compound; system; functional; remark; result
Si–Si scission by aqueous NH4⁺/HF2⁻ in Si(OH)3-SiH3 (Si cluster model); 1 M pre-complexed etchant, +3 explicit H2O, associative route; ωB97M-V/SMD//B3LYP-D4; this method missed its lab check; "Gibbs free energy of intermediate 3 (bond cleaved, new group on the central atom) relative to the separated reactants at 25 °C 46.4 kJ/mol; Gibbs free energy change at 25 °C from the separated reactants to transition state 4 (in which 2 H transfers occur) 63.7 kJ/mol; Gibbs energy ΔG of the post-reactive complex relative to the reactants at infinite separation (25 °C) -110.2 kJ/mol"
splitting of the Si–O linkage of Si(NH2)(OH)2-OSiH3 (a molecular model of silicon oxynitride) by a molecule of HF in aqueous media; plus 3 explicit H2O, etchant conc. 1 M, proceeding associatively; ωB97M-V/C-PCM//B3LYP-D4; this method missed its lab check; "relative Gibbs energy of intermediate 3 (adduct, 25 °C, separated reactants = 0) 18.8 kJ/mol; ΔG(TS4) vs. separated reactants (Si–O cleavage, 25 °C) 22.7 kJ/mol; Gibbs energy ΔG of the post-reactive complex relative to the reactants at infinite separation (25 °C) -27.6 kJ/mol"
the aqueous cleavage of the Si-N bond of SiF2-NH in the ring SiF2NH(SiH2NH)2 (a cluster model of silicon nitride) by HF; 3 further explicit waters, etchant at 1 mol/L, associative path; r2SCAN-D4/SMD//B3LYP-D4; this method missed its lab check; "relative Gibbs energy of intermediate 3 (adduct, 25 °C, separated reactants = 0) -10.1 kJ/mol; ΔG(TS4) vs. separated reactants (Si–N cleavage, 25 °C) -0.6 kJ/mol; Gibbs energy ΔG of the post-reactive complex relative to the reactants at infinite separation (25 °C) -66.3 kJ/mol"
the aqueous cleavage of the Si-N bond of SiF3-N(SiH3)2 (a cluster model of silicon nitride) by HF with HCl; 3 further explicit waters, etchant at 1 mol/L, its parts already together, associative path; PBE0-D3(BJ)/SMD//B3LYP-D4; this method missed its lab check; "relative Gibbs energy of intermediate 3 (adduct, 25 °C, separated reactants = 0) -1.2 kJ/mol; ΔG(TS4) vs. separated reactants (Si–N cleavage, 25 °C) 7.3 kJ/mol; Gibbs energy ΔG of the post-reactive complex relative to the reactants at infinite separation (25 °C) -31.0 kJ/mol"
Si–N scission reaction between F⁻ and a water-solvated silicon nitride cluster (Si(NH2)2F-NHSiH3); plus 2 explicit H2O, etchant conc. 1 M, proceeding associatively; r2SCAN-D4/SMD//B3LYP-D4; this method missed its lab check; "relative Gibbs energy of intermediate 3 (adduct, 25 °C, separated reactants = 0) 7.7 kJ/mol; G(INT4, adduct) − G(separated reactants) at 25 °C 42.9 kJ/mol; Gibbs energy of the fifth transition state relative to the separated reactants (Si-N breaks and H transfer, 25 °C) 43.8 kJ/mol; Gibbs energy ΔG of the post-reactive complex relative to the reactants at infinite separation (25 °C) -30.1 kJ/mol"
the aqueous cleavage of the Si-N bond of Si(NH2)(OH)2-NH2 (a cluster model of silicon nitride) by HF with H3O⁺; 3 further explicit waters, etchant at 1 mol/L, its parts already together, associative path; LC-ωPBE-D3(BJ)/SMD//B3LYP-D4; this method missed its lab check; "relative Gibbs energy of intermediate 3 (adduct, 25 °C, separated reactants = 0) -101.5 kJ/mol; ΔG(TS4) vs. separated reactants (Si–O cleavage, 25 °C) -84.9 kJ/mol; G(INT4, adduct) − G(separated reactants) at 25 °C -112.1 kJ/mol; Gibbs energy of the fifth transition state relative to the separated reactants (Si-N breaks and H transfer, 25 °C) -59.0 kJ/mol; Gibbs energy ΔG of the post-reactive complex relative to the reactants at infinite separation (25 °C) -151.2 kJ/mol"
aqueous cleavage of the Sn-O bond of Sn(OH)3-OGa(OH)2(H2O) (a cluster model of an oxide of In, Ga, Zn or Sn, such as IGZO or ITO) by H2O2 (keeping its O-O bond); explicit solvation by 3 further H2O, 1 mol dm⁻³ etchant, mechanism in which the metal first coordinates the new ligand; ωB97M-V/C-PCM//B3LYP-D4; "this method missed its lab check; includes the metal's uptake of water; the metal may hold too few waters; forms with a further bridge, which can be much lower, were left out"; "ΔG of INT3 vs. separated reactants (bond intact, new ligand other than H2O on the metal, 25 °C) -23.0 kJ/mol; ΔG(TS4) vs. separated reactants (Sn–O cleavage, 25 °C) -22.8 kJ/mol; Gibbs energy ΔG of the post-reactive complex relative to the reactants at infinite separation (25 °C) -16.8 kJ/mol"
H2F3⁻-mediated Si–N bond breaking in the SiF3-N(SiH3)2 cluster model of silicon nitride in water; plus 3 explicit H2O, etchant conc. 1 M, proceeding associatively; r2SCAN-D4/SMD//B3LYP-D4; this method missed its lab check; "relative Gibbs energy of intermediate 3 (adduct, 25 °C, separated reactants = 0) -68.6 kJ/mol; Gibbs energy ΔG of the post-reactive complex relative to the reactants at infinite separation (25 °C) -78.9 kJ/mol"
aqueous cleavage of the Si-N bond of Si(OH)3-NHSiH3 (a cluster model of silicon nitride) by HO2⁻ (keeping its O-O bond); plus 3 explicit H2O, etchant conc. 1 M, proceeding associatively; ωB97M-V/C-PCM//B3LYP-D4; this method missed its lab check; "relative Gibbs energy of intermediate 3 (adduct, 25 °C, separated reactants = 0) 18.4 kJ/mol; Gibbs energy ΔG of the post-reactive complex relative to the reactants at infinite separation (25 °C) -28.6 kJ/mol"
Si–N scission of a water-solvated silicon nitride cluster (Si(NH2)F2-N(SiH3)2) by HF in combination with the H3O⁺ cation; 1 M pre-complexed etchant, +3 explicit H2O, associative route; PBE0-D3(BJ)/SMD//B3LYP-D4; this method missed its lab check; "relative Gibbs energy of intermediate 3 (adduct, 25 °C, separated reactants = 0) -71.2 kJ/mol; Gibbs free energy of the fourth transition state (H transfer) relative to the separated reactants at 25 °C -56.7 kJ/mol; G(INT4, adduct) − G(separated reactants) at 25 °C -65.3 kJ/mol; relative free energy ΔG of the Si–N bond-breaking transition state TS5 at 25 °C (separated reactants taken as zero) -40.3 kJ/mol; Gibbs energy ΔG of the post-reactive complex relative to the reactants at infinite separation (25 °C) -72.9 kJ/mol"
Zr-O bond breaking by aqueous H2O2 in the Zr(OH)3-OSi(OH)3 cluster model of Zr silicate without splitting the etchant's O-O bond; explicit solvation by 3 further H2O, 1 mol dm⁻³ etchant, mechanism in which the metal first coordinates the new ligand; PBE0-D3(BJ)/SMD//B3LYP-D4; "this method missed its lab check; includes the metal's uptake of water; the metal may hold too few waters; forms with a further bridge, which can be much lower, were left out"; "ΔG of INT3 vs. separated reactants (bond intact, new ligand other than H2O on the metal, 25 °C) -10.3 kJ/mol; ΔG(TS4) vs. separated reactants (Zr–O cleavage, 25 °C) -0.6 kJ/mol; Gibbs energy ΔG of the post-reactive complex relative to the reactants at infinite separation (25 °C) -12.0 kJ/mol"
reaction of HCl with Ge(OH)F2–OGe(OH)3 (model compound for GeO2) that cleaves the Ge–O linkage in aqueous solution; 1 M pre-complexed etchant, +3 explicit H2O, associative route; PBE0-D3(BJ)/SMD//B3LYP-D4; this method missed its lab check; "relative Gibbs energy of intermediate 3 (adduct, 25 °C, separated reactants = 0) 6.1 kJ/mol; ΔG(TS4) vs. separated reactants (Ge–O cleavage, 25 °C) 13.5 kJ/mol; Gibbs energy ΔG of the post-reactive complex relative to the reactants at infinite separation (25 °C) -2.0 kJ/mol"
rupture of the Si–Cl bond in SiCl3-Cl by hydrolysis in aqueous medium with HF as promoter; plus 3 explicit H2O, etchant conc. 1 M, proceeding associatively; DLPNO-CCSD(T)/CBS//B3LYP-D4 plus ωB97M-V/SMD solvation; this method missed its lab check; "relative Gibbs energy of intermediate 3 (adduct, 25 °C, separated reactants = 0) 30.9 kJ/mol; ΔG(TS4) vs. separated reactants (Si–Cl cleavage, 25 °C) 38.4 kJ/mol; Gibbs energy ΔG of the post-reactive complex relative to the reactants at infinite separation (25 °C) -13.6 kJ/mol"
the aqueous cleavage of the Si-N bond of Si(NH2)2F-NHSiH3 (a cluster model of silicon nitride) by HF2⁻ with NH4⁺; 3 further explicit waters, etchant at 1 mol/L, its parts already together, associative path; r2SCAN-D4/SMD//B3LYP-D4; this method missed its lab check; "relative Gibbs energy of intermediate 3 (adduct, 25 °C, separated reactants = 0) -76.6 kJ/mol; Gibbs free energy of the fourth transition state (H transfer) relative to the separated reactants at 25 °C -31.5 kJ/mol; G(INT4, adduct) − G(separated reactants) at 25 °C -35.5 kJ/mol; Gibbs energy of the hydrogen-transfer transition state TS5 referenced to infinitely separated reactants at 25 °C -32.4 kJ/mol; relative Gibbs energy of intermediate 5 (adduct, 25 °C, separated reactants = 0) -43.2 kJ/mol; relative free energy of TS6 (Si-N scission, 25 °C, isolated reactants = 0) -18.7 kJ/mol"
the aqueous cleavage of the Si-N bond of Si(NH2)2F-NHSiH3 (a cluster model of silicon nitride) by water (helped by H3PO4); 3 further explicit waters, etchant at 1 mol/L, associative path; r2SCAN-D4/SMD//B3LYP-D4; this method missed its lab check; "relative Gibbs energy of intermediate 3 (adduct, 25 °C, separated reactants = 0) -57.3 kJ/mol; Gibbs free energy change at 25 °C from the separated reactants to transition state 4 (in which 2 H transfers occur) -62.1 kJ/mol; G(INT4, adduct) − G(separated reactants) at 25 °C -69.2 kJ/mol; relative free energy ΔG of the Si–O bond-breaking transition state TS5 at 25 °C (separated reactants taken as zero) -5.5 kJ/mol; relative Gibbs energy of intermediate 5 (adduct, 25 °C, separated reactants = 0) -60.9 kJ/mol; Gibbs energy of the sixth transition state relative to the separated reactants (Si-O forms, 25 °C) -13.2 kJ/mol"
cleavage of the Si–N bond of the silicon nitride cluster model Si(NH2)F2-NH2 by HF in aqueous solution; plus 3 explicit H2O, etchant conc. 1 M, proceeding associatively; DLPNO-CCSD(T)/CBS//B3LYP-D4 plus ωB97M-V/SMD solvation; this method missed its lab check; "relative Gibbs energy of intermediate 3 (adduct, 25 °C, separated reactants = 0) -50.1 kJ/mol; ΔG‡ of TS4 measured from the separated reactants (Si–F bond-forming step, 25 °C) -18.0 kJ/mol; G(INT4, adduct) − G(separated reactants) at 25 °C -109.8 kJ/mol; relative free energy ΔG of the Si–N bond-breaking transition state TS5 at 25 °C (separated reactants taken as zero) -57.2 kJ/mol; Gibbs energy ΔG of the post-reactive complex relative to the reactants at infinite separation (25 °C) -74.7 kJ/mol"
Si–N scission by HF2⁻(aq) in SiH2(NH2)-NHSiH3 (H-rich nitride/polysilazane cluster model); plus 3 explicit H2O, etchant conc. 1 M, proceeding associatively; ωB97M-V/SMD//B3LYP-D4; this method missed its lab check; "relative Gibbs energy of intermediate 3 (adduct, 25 °C, separated reactants = 0) -5.6 kJ/mol; Gibbs energy ΔG of the post-reactive complex relative to the reactants at infinite separation (25 °C) -45.4 kJ/mol"
the aqueous cleavage of the Sn-O bond of Sn(OH)3-OSi(OH)3 (a cluster model of a silicate of Sn) by HF2⁻; 3 further explicit waters, etchant at 1 mol/L, a path on which the metal first binds the new group; ωB97M-V/C-PCM//B3LYP-D4; "this method missed its lab check; includes the metal's uptake of water; the metal may hold too few waters; forms with a further bridge, which can be much lower, were left out"; "ΔG of INT3 vs. separated reactants (bond intact, new ligand other than H2O on the metal, 25 °C) -96.9 kJ/mol; ΔG(TS4) vs. separated reactants (Sn–O cleavage, 25 °C) -62.0 kJ/mol; Gibbs energy ΔG of the post-reactive complex relative to the reactants at infinite separation (25 °C) -102.3 kJ/mol"
splitting of the Si–N linkage of Si(OSiH3)(NH2)2-NHSiH3 (a molecular model of silicon oxynitride) by a molecule of H3PO4 in aqueous media; plus 3 explicit H2O, etchant conc. 1 M, proceeding associatively; ωB97M-V/SMD//B3LYP-D4; this method missed its lab check; "relative Gibbs energy of intermediate 3 (adduct, 25 °C, separated reactants = 0) -40.9 kJ/mol; Gibbs free energy of the fourth transition state (H transfer) relative to the separated reactants at 25 °C -8.3 kJ/mol; G(INT4, adduct) − G(separated reactants) at 25 °C -56.0 kJ/mol; relative free energy ΔG of the Si–N bond-breaking transition state TS5 at 25 °C (separated reactants taken as zero) -23.3 kJ/mol; Gibbs energy ΔG of the post-reactive complex relative to the reactants at infinite separation (25 °C) -31.9 kJ/mol"
Si-O cleavage by aqueous HF/CH3COOH in a SiF3-OSi(OH)3 cluster representing SiO2; 1 M pre-complexed etchant, +3 explicit H2O, associative route; r2SCAN-D4/SMD//B3LYP-D4; this method missed its lab check; "relative Gibbs energy of intermediate 3 (adduct, 25 °C, separated reactants = 0) -0.5 kJ/mol; ΔG(TS4) vs. separated reactants (Si–O cleavage, 25 °C) 10.1 kJ/mol; Gibbs energy ΔG of the post-reactive complex relative to the reactants at infinite separation (25 °C) 0.3 kJ/mol"
reaction of the HF2⁻ anion with Ti(OH)3–OTi(OH)3 (model compound for TiO2) that cleaves the Ti–O linkage in water; explicit solvation by 3 further H2O, 1 mol dm⁻³ etchant, mechanism in which the metal first coordinates the new ligand; ωB97M-V/SMD//B3LYP-D4; "this method missed its lab check; includes the metal's uptake of water; the metal may hold too few waters; forms with a further bridge, which can be much lower, were left out"; "ΔG of INT3 vs. separated reactants (bond intact, new ligand other than H2O on the metal, 25 °C) -27.3 kJ/mol; ΔG(TS4) vs. separated reactants (Ti–O cleavage, 25 °C) -8.1 kJ/mol; Gibbs energy ΔG of the post-reactive complex relative to the reactants at infinite separation (25 °C) -27.1 kJ/mol"
aqueous hydrolysis of the Si-O bond of Si(NHSiH3)(OSiH3)(OH)-OSiH3 (SiON cluster model) assisted by H3PO4; plus 3 explicit H2O, etchant conc. 1 M, proceeding associatively; ωB97M-V/C-PCM//B3LYP-D4; this method missed its lab check; "relative Gibbs energy of intermediate 3 (adduct, 25 °C, separated reactants = 0) 90.2 kJ/mol; ΔG(TS4) vs. separated reactants (Si–O cleavage, 25 °C) 86.8 kJ/mol; Gibbs energy ΔG of the post-reactive complex relative to the reactants at infinite separation (25 °C) 45.7 kJ/mol"
cleavage of the Si-N bond in Si(NH2)2F-NHSiH3 (Si3N4 cluster model) by aqueous HF in the presence of HCl; 1 M pre-complexed etchant, +3 explicit H2O, associative route; r2SCAN-D4/SMD//B3LYP-D4; this method missed its lab check; "relative Gibbs energy of intermediate 3 (adduct, 25 °C, separated reactants = 0) -71.2 kJ/mol; Gibbs free energy change at 25 °C from the separated reactants to transition state 4 (in which 2 H transfers occur) -66.6 kJ/mol; G(INT4, adduct) − G(separated reactants) at 25 °C -143.5 kJ/mol; relative free energy ΔG of the Si–N bond-breaking transition state TS5 at 25 °C (separated reactants taken as zero) -113.6 kJ/mol; Gibbs energy ΔG of the post-reactive complex relative to the reactants at infinite separation (25 °C) -129.0 kJ/mol"
Si–O scission in SiO2 by F⁻(aq) with NH4⁺(aq) (cluster model: Si(OSiH3)2F-OSiH3); 1 M pre-complexed etchant, +3 explicit H2O, associative route; ωB97M-V/C-PCM//B3LYP-D4; this method missed its lab check; "relative Gibbs energy of intermediate 3 (adduct, 25 °C, separated reactants = 0) 53.2 kJ/mol; G(INT4, adduct) − G(separated reactants) at 25 °C 51.4 kJ/mol; ΔG(TS4) vs. separated reactants (Si–O cleavage, 25 °C) 55.4 kJ/mol; Gibbs energy ΔG of the post-reactive complex relative to the reactants at infinite separation (25 °C) 18.9 kJ/mol"
H2PO4⁻-assisted hydrolysis of the Si–N bond in SiF3-N(SiH3)2 (a silicon nitride cluster model) in aqueous solution; plus 3 explicit H2O, etchant conc. 1 M, proceeding associatively; LC-ωPBE-D3(BJ)/SMD//B3LYP-D4; this method missed its lab check; "relative Gibbs energy of intermediate 3 (adduct, 25 °C, separated reactants = 0) -13.5 kJ/mol; Gibbs free energy of the fourth transition state (H transfer) relative to the separated reactants at 25 °C 11.2 kJ/mol; G(INT4, adduct) − G(separated reactants) at 25 °C 3.0 kJ/mol; Gibbs energy ΔG of the post-reactive complex relative to the reactants at infinite separation (25 °C) -35.5 kJ/mol"
HF2⁻-mediated Si–O bond scission in [SiF3–OB(OH)3]⁻ (borosilicate glass cluster model) in water; plus 3 explicit H2O, etchant conc. 1 M, proceeding associatively; PBE0-D3(BJ)/SMD//B3LYP-D4; "this method missed its lab check; continuum solvation is poor at so high a charge"; "relative Gibbs energy of intermediate 3 (adduct, 25 °C, separated reactants = 0) 0.5 kJ/mol; ΔG(TS4) vs. separated reactants (Si–O cleavage, 25 °C) 21.1 kJ/mol; Gibbs energy ΔG of the post-reactive complex relative to the reactants at infinite separation (25 °C) -20.1 kJ/mol"
cleavage of the Si-N bond in Si(NHSiH3)2(OH)-NHSiH3 (Si3N4 cluster model) by aqueous HF in the presence of H3PO4; 1 M pre-complexed etchant, +3 explicit H2O, associative route; r2SCAN-D4/SMD//B3LYP-D4; this method missed its lab check; "relative Gibbs energy of intermediate 3 (adduct, 25 °C, separated reactants = 0) -36.4 kJ/mol; G(INT4, adduct) − G(separated reactants) at 25 °C -18.6 kJ/mol; ΔG(TS4) vs. separated reactants (Si–O cleavage, 25 °C) 26.7 kJ/mol; relative Gibbs energy of intermediate 5 (adduct, 25 °C, separated reactants = 0) -11.4 kJ/mol; ΔG(isolated reactants → adduct IM6) at 25 °C -14.0 kJ/mol; relative free energy ΔG of the Si–N bond-breaking transition state TS5 at 25 °C (separated reactants taken as zero) 0.4 kJ/mol"
reaction of H3PO4 with Si(CH3)(NH2)2–NHSiH3 (model compound for SiCN) that cleaves the Si–N linkage in aqueous solution; plus 3 explicit H2O, etchant conc. 1 M, proceeding associatively; LC-ωPBE-D3(BJ)/SMD//B3LYP-D4; this method missed its lab check; "relative Gibbs energy of intermediate 3 (adduct, 25 °C, separated reactants = 0) -27.2 kJ/mol; Gibbs free energy change at 25 °C from the separated reactants to transition state 4 (in which 2 H transfers occur) -20.1 kJ/mol; G(INT4, adduct) − G(separated reactants) at 25 °C -48.3 kJ/mol; relative free energy ΔG of the Si–N bond-breaking transition state TS5 at 25 °C (separated reactants taken as zero) -29.0 kJ/mol; Gibbs energy ΔG of the post-reactive complex relative to the reactants at infinite separation (25 °C) -90.6 kJ/mol"
aqueous cleavage of the Sn-O bond of Sn(CH3)(OH)2-OSn(OH)2CH3 (a cluster model of a tin-oxo resist) by HF2⁻ with NH4⁺; 3 extra explicit H2O, [preassociated etchant] = 1 M, via initial coordination of the entering group to the metal; ωB97M-V/C-PCM//B3LYP-D4; "this method missed its lab check; includes the metal's uptake of water; the metal may hold too few waters; forms with a further bridge, which can be much lower, were left out"; "ΔG of INT3 vs. separated reactants (bond intact, new ligand other than H2O on the metal, 25 °C) -60.6 kJ/mol; ΔG(TS4) vs. separated reactants (Sn–O cleavage, 25 °C) -28.9 kJ/mol; Gibbs energy ΔG of the post-reactive complex relative to the reactants at infinite separation (25 °C) -43.9 kJ/mol"
reaction of H3PO4 with Zr(OH)3–OZr(OH)3 (model compound for ZrO2) that cleaves the Zr–O linkage in aqueous solution; explicit solvation by 3 further H2O, 1 mol dm⁻³ etchant, mechanism in which the metal first coordinates the new ligand; ωB97M-V/SMD//B3LYP-D4; "this method missed its lab check; includes the metal's uptake of water; the metal may hold too few waters; forms with a further bridge, which can be much lower, were left out"; "ΔG of INT3 vs. separated reactants (bond intact, new ligand other than H2O on the metal, 25 °C) -99.9 kJ/mol; Gibbs energy of the fourth intermediate relative to the separated reactants (with the bond whole and a new group other than water on the metal, 25 °C) -124.9 kJ/mol; relative free energy ΔG of the Zr–O bond-breaking transition state TS5 at 25 °C (separated reactants taken as zero) -50.7 kJ/mol; Gibbs energy ΔG of the post-reactive complex relative to the reactants at infinite separation (25 °C) -90.4 kJ/mol"
HF2⁻-mediated Si–N bond breaking in the Si(NHSiH3)F2-NHSiH3 cluster model of silicon nitride in water; plus 3 explicit H2O, etchant conc. 1 M, proceeding associatively; ωB97M-V/C-PCM//B3LYP-D4; this method missed its lab check; "relative Gibbs energy of intermediate 3 (adduct, 25 °C, separated reactants = 0) -27.5 kJ/mol; G(INT4, adduct) − G(separated reactants) at 25 °C -28.5 kJ/mol; ΔG(TS4) vs. separated reactants (Si–N cleavage, 25 °C) -15.8 kJ/mol; Gibbs energy ΔG of the post-reactive complex relative to the reactants at infinite separation (25 °C) -67.6 kJ/mol"
H3PO4-assisted hydrolysis of the Si–N bond in the silicon nitride cluster model Si(NH2)F2-NH2 in aqueous solution; plus 3 explicit H2O, etchant conc. 1 M, proceeding associatively; r2SCAN-D4/SMD//B3LYP-D4; this method missed its lab check; "relative Gibbs energy of intermediate 3 (adduct, 25 °C, separated reactants = 0) -88.5 kJ/mol; G(INT4, adduct) − G(separated reactants) at 25 °C -97.8 kJ/mol; relative free energy ΔG of the Si–O bond-breaking transition state TS5 at 25 °C (separated reactants taken as zero) -43.8 kJ/mol; relative Gibbs energy of intermediate 5 (adduct, 25 °C, separated reactants = 0) -63.9 kJ/mol; Gibbs energy of the sixth transition state relative to the separated reactants (Si-O forms and H transfer, 25 °C) -44.3 kJ/mol; ΔG(isolated reactants → adduct IM6) at 25 °C -93.0 kJ/mol"